DFT results

In-Ga-Zn oxide (amorphous, 1:1:2 metal atomic ratio), O atom (bonded to 1 Ga and 3 Zn; to 1 In, 1 Ga and 1 Zn without the defect; 2.18 Å from the defect) at an O vacancy (charge +2; the missing O was bonded to 2 Ga and 1 Zn; nearest metals Zn at 1.9 Å, Ga at 2.2 Å, Zn at 2.5 Å, Zn at 2.6 Å and Ga at 2.9 Å) by r2SCAN meta-GGA (remark: not checked against measurements; a learned potential made the glass; includes a lasting rearrangement of the glass; without the cell's charged background, about 0.2 eV higher per unit of positive charge; with the core hole its sign may differ) => initial-state O 1s core-level binding energy shift relative to the O average in the defect-free film 0.24 eV, initial-state contribution to the O 1s binding energy shift, referenced to the same atom with no defect present 0.69 eV
amorphous indium-gallium oxide (2:1 In:Ga), O atom (bonded to 1 In and 2 Ga; 2.91 Å from the defect) at interstitial H (charge -1; as a hydroxyl; nearest metals Ga at 2.4 Å, In at 2.7 Å, In at 2.8 Å, In at 2.8 Å and In at 3.2 Å) by r2SCAN meta-GGA (remark: not checked against measurements; a learned potential made the glass; it may ionize in a larger cell; metals trap two of the electrons, and in HSE06 such forms are almost never as stable as charge +1; without the cell's charged background, about 0.2 eV higher per unit of positive charge; with the core hole its sign may differ) => initial-state O 1s core-level binding energy shift relative to the O average in the defect-free film 0.46 eV, initial-state contribution to the O 1s binding energy shift, referenced to the same atom with no defect present 0.16 eV
low-density non-crystalline InGaZnO$_{4}$ (mass density 5.24 g/cm³), O atom (bonded to 2 In and 1 Ga; 3.55 Å from the defect) at interstitial H (charge -1; as a hydroxyl; nearest metals Zn at 2.6 Å, In at 2.7 Å, In at 2.7 Å, Ga at 3.0 Å and Ga at 3.3 Å) by r2SCAN meta-GGA (remark: not checked against measurements; a learned potential made the glass; metals trap two of the electrons, and in HSE06 such forms are almost never as stable as charge +1; includes a lasting rearrangement of the glass; without the cell's charged background, about 0.2 eV higher per unit of positive charge; with the core hole its sign may differ) => initial-state O 1s core-level binding energy shift relative to the O average in the defect-free film 0.14 eV, initial-state contribution to the O 1s binding energy shift, referenced to the same atom with no defect present -0.13 eV
In-Ga-Zn oxide (amorphous, 5:1:6 metal atomic ratio), O atom (bonded to 4 In; 3.70 Å from the defect) at interstitial H (charge +1; as a hydroxyl; nearest metals Zn at 2.4 Å, Zn at 2.5 Å, In at 2.5 Å, Zn at 2.5 Å and Ga at 2.6 Å) by r2SCAN meta-GGA (remark: not checked against measurements; a learned potential made the glass; without the cell's charged background, about 0.2 eV higher per unit of positive charge; with the core hole its sign may differ) => initial-state O 1s core-level binding energy shift relative to the O average in the defect-free film 0.41 eV, initial-state contribution to the O 1s binding energy shift, referenced to the same atom with no defect present 0.12 eV